compound, space group, method, heat of formation [eV per atom]
orthorhombic FeSi3, "Cmmm, No. 65", DFT-r2SCAN, -0.12